DFT results

HSE06@PBE predicts that a 2D slab of 2H-Te2W (3 layers) has an IP of 4.62 eV.

LDA predicts that TiMoSi2 (space group P-6m2) has a near-Fermi-level density of states (DOS, window half-width ≈ 0.2 eV) of 0.515 states/eV per atom and a mean Fermi speed of 4.136 10⁵ m/s.

RPBE predicts that the (0 1 0) face of orthorhombic CN5Ta6 (space group Amm2) (13.7 Å film) has a near-Fermi-level density of states (DOS, window half-width ≈ 0.2 eV) of 0.310 states/eV per atom.

SevenNet-0 (machine-learned potential) predicts that trigonal Mo2Nb (space group P-3m1) has a V/N of 16.7 Å3/atom.

PBEsol predicts that the (110) surface of GdN (space group Fm-3m) (8.7 Å film) has a near-Fermi-level density of states (DOS, window half-width ≈ 0.2 eV) of 0.159 states/eV per atom, a near-E_F spin polarization of 85.13 % and a highest spin moment of any atom of 6.852 Bohr magnetons.

PET-OMAD-S (machine-learned potential) gives monoclinic C3N2Nb4 (space group C2/m) a bulk elastic modulus of 229 GPa.

Experimentally, MoN (phase not stated) has a formation enthalpy of -70 kJ/mol, or -0.363 eV/atom. PBE gives WC-type MoN (space group P-6m2) a formation energy of -0.33 eV atom⁻¹.

PBEsol gives the neutral O vacancy (4-fold site) in trigonal CdCu2O4Sn (space group P312) (24-atom cell, from the pure elements) a formation energy E_f of 3.22 eV.

PW91 gives trigonal CGeSiSn (space group P3m1) a near-Fermi-level density of states (DOS, window half-width ≈ 0.2 eV) of 0.067 states/eV per atom.

PBEsol gives the (1 1 0) face of tetragonal NbRu3Ta2 (space group P4/mmm) (4.3 Å film) a near-Fermi-level density of states (DOS, window half-width ≈ 0.2 eV) of 1.213 states/eV per atom.

HSE06@PBE gives the (1 0 0) face of orthorhombic HgMgTe3Zn (space group Imm2) (4.5 Å film) an IP of 5.71 eV.

HSE06 gives Sb at the Se position (next to 3 In) in rhombohedral ordered In0.5Ga0.5Se (space group R3m) (12.5% Sb) (remark: doubtful) a total spin magnetic moment of the cell of 0.250 Bohr magnetons and a highest spin moment of any atom of 0.079 Bohr magnetons.